alpha-quartz SiO2, arsenic-fluorine pair (AsSi–FO), charge +1, spin 1/2, about C1 symmetry, nucleus: Si with 4 O at 1.59 to 1.67 Å, 3.02 Å from the atom with the most spin by PBEsol on HSE06 geometries (remark: this charge is never the stable one) -> net spin on the atom (in its Voronoi cell) 0.001 electrons
bare amorphous InGaZnO4, surface In atom (bonded to 4 O, and to O of the adsorbate; 1.1 Å below the adsorbate-free surface's top heavy atom) beside reacted acetic acid (split into C2H3O2 (on In and Zn) and H (on O)), coverage 0.86 per nm² by r2SCAN ΔSCF on r2SCAN+rVV10 geometries (remark: its lab check passed, but had no case like this; one small patch, and a learned potential made the glass; its calibration, in a metal, may not carry over; other products may be lower) -> core-level In 3d5/2 binding energy (from the vacuum level of the adsorbate-free surface, calibrated to one measured line) 450.85 eV
Ru(0001) with 1.0 O per nm² on its terrace, etch step *RuO + *O → RuO2(g) (the Ru is an adatom, and takes O from the terrace), 1.01 nm² cell by transition-state theory on r2SCAN+rVV10 (remark: not checked against measurements; a higher saddle may lie on the way; a structure isn't fully relaxed; the products lie above the transition state; the saddle may be that of another motion) -> log10 of the rate constant of crossing the barrier in s⁻¹ (25 °C) 4.9, log10 of the rate constant of crossing the barrier in s⁻¹ (250 °C) 8.7, log10 of the rate constant of crossing the barrier in s⁻¹ (600 °C) 10.8
m-HfO2, substitutional bromine on the oxygen site (BrO), on the O site with 3 Hf neighbours at a mean 2.08 Å, net spin 1 μB at charge 0 and 0 μB at charge -1 by HISS + one-dimensional multiphonon theory with HSE06 coupling (remark: near or past the s-wave limit, so it only shows fast capture; such values missed their lab check badly, and real capture can be far faster) -> direct multiphonon capture cross-section at 300 K (electron capture at charge 0) 9e-15 cm²